PBEsol ΔSCF on r²SCAN+rVV10 geometries run on adsorbate-free Rh (111) facet, surface Rh atom (bonded to 9 Rh, and to Zn of the adsorbate; level with the adsorbate-free surface's top heavy atom; one of 3 alike) beside reacted ZnEt2 (split into C2H5Zn (on Rh) and C2H5 (on Rh)), surface concentration Γ = 1.01 nm⁻² (remark: its lab check passed, but had no case like this; other products may be lower) finished: Rh 3d5/2 core-electron binding energy (CEBE) from EF on a scale anchored to one measured line = 306.80 eV, binding energy offset of the rhodium 3d5/2 photoemission peak from the substrate's own peak = -0.41 eV